DFT results

Co3ZrB2 (R-3m), (01-12)-oriented surface, 2 Co termination above ZrCoB2 by DFT (r2SCAN) => work function 4.44 eV
ZnAg4La5 (P4/mmm), (105)-oriented surface, ZnAg4La5 termination above ZnAg4La5 by DFT (r2SCAN) => work function 3.04 eV